We ran r2SCAN+rVV10 with HSE06 band edges on a film of Ni3Si(110) on AgGaS2(101) (remark: this method failed a lab check: a barrier's change between two metals on one substrate) and found that its electron Schottky barrier is 1.03 eV and its hole Schottky barrier is 1.24 eV.
We ran r2SCAN with hybrid band edges on the a-Al2Ba2O5/4H-SiC interface (remark: a learned potential made the glass; this method failed a lab check: barrier for electrons) and found that its conduction band offset (insulator relative to the semiconductor) is 0.776 eV.
We ran r2SCAN+rVV10 with HSE06 band edges on a film of YSb(100) on BPO4(100) (remark: this method failed a lab check: a barrier's change between two metals on one substrate) and found that its electron Schottky barrier is 1.06 eV and its hole Schottky barrier is 8.58 eV.
When an Au/InAlAs2(110) stack is calculated with r2SCAN with HSE06 band edges (remark: this method failed a lab check: a barrier's change between two contacts on one III–V crystal; this method failed a lab check: a barrier's change between two nitrides or other such compounds on Si or Ge), the electron Schottky barrier is 0.734 eV and the hole Schottky barrier is 0.626 eV.
We ran r2SCAN+rVV10 with HSE06 band edges on a film of Ta5N6(0001) on SrMg2As2(0001) (remark: this method failed a lab check: a barrier's change between two metals on one substrate) and found that its electron Schottky barrier is 0.606 eV and its hole Schottky barrier is 1.25 eV.
We ran r2SCAN with HSE06 band edges on a Sc/Ga2AsSb(001) stack (remark: this method failed a lab check: a barrier's change between two contacts on one III–V crystal; this method failed a lab check: a barrier's change between two nitrides or other such compounds on Si or Ge) and found that its electron Schottky barrier is -0.166 eV and its hole Schottky barrier is 0.578 eV.
We ran r2SCAN+rVV10 with HSE06 band edges on a film of VB(010) on AlSb(110) (remark: this method failed a lab check: a barrier's change between two metals on one substrate) and found that its electron Schottky barrier is 1.08 eV and its hole Schottky barrier is 0.476 eV.
When a film of δ-NbN(100) on AgSbF6(100) is calculated with r2SCAN+rVV10 with HSE06 band edges (remark: this method failed a lab check: a barrier's change between two metals on one substrate), the electron Schottky barrier is 0.177 eV and the hole Schottky barrier is 3.16 eV.
We ran r2SCAN+rVV10 with HSE06 band edges on a film of NbRu(101) on Ca4Bi2O(001) (remark: this method failed a lab check: a barrier's change between two metals on one substrate) and found that its electron Schottky barrier is 0.783 eV and its hole Schottky barrier is 0.140 eV.
When a film of LuIr2(110) on CaF2(110) is calculated with r2SCAN+rVV10 with HSE06 band edges (remark: this method failed a lab check: a barrier's change between two metals on one substrate), the electron Schottky barrier is 2.20 eV and the hole Schottky barrier is 7.29 eV.
When a film of Ag(110) on In2Se3(10-10) is calculated with r2SCAN+rVV10 with HSE06 band edges (remark: this method failed a lab check: a barrier's change between two metals on one substrate), the electron Schottky barrier is 0.677 eV and the hole Schottky barrier is 1.19 eV.
When monolayer GeSe on W(111) is calculated with r2SCAN+rVV10 with HSE06 band edges (remark: the sheet didn't stay whole; this method failed a lab check: a barrier's change between two contacts, against spectra), the electron Schottky barrier is 1.12 eV and the hole Schottky barrier is 0.747 eV.
We ran r2SCAN+rVV10 with HSE06 band edges on a film of NbIr(110) on BaZrO3(110) (remark: this method failed a lab check: a barrier's change between two metals on one substrate) and found that its electron Schottky barrier is 0.536 eV and its hole Schottky barrier is 4.14 eV.
We ran r2SCAN with hybrid band edges on amorphous Al0.7Y0.3O1.5 on GaN (remark: a learned potential made the glass; this method failed a lab check: barrier for electrons) and found that its conduction band offset (insulator relative to the semiconductor) is 2.04 eV.
We ran r2SCAN+rVV10 with HSE06 band edges on a film of NbGe2(10-10) on Ba3MgNb2O9(11-20) (remark: this method failed a lab check: a barrier's change between two metals on one substrate) and found that its electron Schottky barrier is 0.250 eV and its hole Schottky barrier is 4.01 eV.
We ran r2SCAN with HSE06 band edges on a NiSb/Ga2AsP(001) stack (remark: this method failed a lab check: a barrier's change between two contacts on one III–V crystal; this method failed a lab check: a barrier's change between two nitrides or other such compounds on Si or Ge) and found that its electron Schottky barrier is 1.18 eV and its hole Schottky barrier is 0.628 eV.